Simulation summary

Crystal & Symmetry & System & Theory & Remark & Result \\
\hline
TaPtSe$_2$Te$_2$ & Pm, #6 & 2D sheet, 1 layer & rev-vdW-DF2 & - & formation energy from the elements -0.31 eV atom⁻¹ \\
Ga$_2$AlTe$_3$ & C2/m, #12 & neutral tellurium vacancy (next to 3 Ga), 36-atom cell & DSH & - & calculated largest spacing between adjacent energy levels near the Fermi level 1.691 eV; calculated energy separation between the highest filled and lowest empty states 1.691 eV \\
Au & C2/m, #12 & palladium at a substitutional site (site 2 of 2), 1 in 27 & r²SCAN & doubtful & density of states within about 0.4 eV of the Fermi energy 0.237 states/eV per atom \\
La$_6$As$_2$SeS$_3$ & C2/m, #12 & neutral sulfur self-interstitial, 36-atom cell & WC & - & density of states within about 0.4 eV of the Fermi energy 0.406 states/eV per atom \\
Cs$_2$CuMnCl$_6$ & I4/mmm, #139 & - & r²SCAN & - & volume 25.8 Å^3/atom \\
BaLaNO & Pca2$_1$, #29 & (1 0 0) slab, 11.1 Å film & TASK & doubtful: the result may have an error that comes from the set-up or the analysis & calculated band gap 1.20 eV \\
LaYAu$_4$ & P4/mmm, #123 & - & PBEsol & - & second-order elastic constant C$_{33}$ 182.9 GPa; second-order elastic constant C$_{44}$ 25.60 GPa; isotropic Poisson ratio (VRH) 0.365; polycrystalline P-wave velocity 3.289 km/s; isotropic aggregate V$_S$ 1.517 km/s; Debye temperature from elastic constants 182.9 K \\
RaSr$_2$F$_6$ & I4/mmm, #139 & (1 0 0) slab, 4.2 Å film & HSE12 & - & calculated minimum direct energy gap 7.915 eV \\
LaYNiCu & Amm2, #38 & neutral yttrium vacancy, 24-atom cell, from the pure elements & MACE-MPA-0 (machine-learned potential) & - & E$_f$ 2.03 eV \\
Mg3Y4Ru2 & P2/m & neutral Mg-on-Ru antisite, 36-atom cell & PBEsol & - & density of states within about 0.4 eV of the Fermi energy 0.843 states/eV per atom \\
Sc$_2$HfCu & P4/mmm, #123 & (1 1 0) slab, 6.7 Å film & HSEsol+SOC & - & work function Φ 3.23 eV \\
ramsdellite TiO2 & Pnma & P substituting for Ti, 1 in 8 & r²SCAN & - & total magnetization of the cell 1 Bohr magnetons; largest atomic spin magnetic moment 0.511 Bohr magnetons \\